Simulation summary

Ca2Pd4Ga3Sb (space group P-4m2, tetragonal) by mBEEF => density of states within about 0.4 eV of the Fermi level 0.430 states/eV per atom
Au3In3Sn (space group R-3, rhombohedral), bismuth on the tin site, 1 in 4 by DFT-r2SCAN => density of states within about 0.4 eV of the Fermi level 0.378 states/eV per atom
ordered Ba0.875Ca0.125 (space group Fm-3m, cubic) by DFT-PBEsol => density of states within about 0.4 eV of the Fermi level 1.667 states/eV per atom
Ni3Cu3Sn2 (space group Pmmm) by DFT-r2SCAN => density of states within about 0.4 eV of the Fermi level 0.490 states/eV per atom
YIn2SnSe4 (space group P2/m, monoclinic), bismuth on the tin site, 1 in 4 by r2SCAN+SOC => density of states within about 0.4 eV of the Fermi level 0.221 states/eV per atom
Hf4Zr3C7 (space group R-3m) by r2SCAN+SOC => density of states within about 0.4 eV of the Fermi level 0.130 states/eV per atom
Ti2Te (space group I4/mmm, tetragonal), hafnium on the titanium site, 1 in 18 by r2SCAN+SOC => density of states within about 0.4 eV of the Fermi level 0.808 states/eV per atom
SrPt2Zn4 (space group P42/mnm), neutral Pt vacancy, 28-atom cell by r2SCAN+SOC => density of states within about 0.4 eV of the Fermi level 0.300 states/eV per atom